Computed values

alpha-quartz silicon dioxide, Mg(Si)–V(O) complex, charge -1, spin 1/2, about C1 symmetry, nucleus: O with 1 Si at 1.56 Å and 1 Mg at 1.84 Å, 3.38 Å from the atom with the most spin | HSE06 | Fermi contact hyperfine coupling a_iso of ¹⁷O: -13.6 MHz | anisotropic ¹⁷O hyperfine coupling constant b (A∥ = a + 2b): -2.98 MHz | ¹⁷O NQCC: -2.60 MHz | quadrupole asymmetry parameter: 0.07 | Voronoi spin population of the atom: 0.021 electrons | s contribution to the site's PAW-sphere spin magnetisation: 0.002 electrons
m-hafnium dioxide, Si(Hf) center, charge -1, spin 1/2, about C1 symmetry, nucleus: O with 1 Si at 1.67 Å and 2 Hf at 2.11 to 2.19 Å, 1.67 Å from the atom with the most spin | DD-PBE0 on HSE06 geometries | Fermi contact hyperfine coupling a_iso of ¹⁷O: -63.4 MHz | anisotropic ¹⁷O hyperfine coupling constant b (A∥ = a + 2b): -8.65 MHz | ¹⁷O NQCC: -3.33 MHz | Voronoi spin population of the atom: 0.053 electrons
alpha-aluminium oxide, Mg(Al)–Hᵢ complex, charge -1, spin 1/2, about C3 symmetry, nucleus: O with 3 Al at 1.82 to 1.91 Å and 1 Mg at 1.99 Å, 2.1 Å from the atom with the most spin, mean of 3 alike | HSE06 (remark: this charge is never the stable one) | Fermi contact hyperfine coupling a_iso of ¹⁷O: -32.8 MHz | anisotropic ¹⁷O hyperfine coupling constant b (A∥ = a + 2b): -8.20 MHz | Voronoi spin population of the atom: 0.044 electrons | s contribution to the site's PAW-sphere spin magnetisation: 0.004 electrons | N_p↑ − N_p↓ in the atom's PAW sphere: 0.036 electrons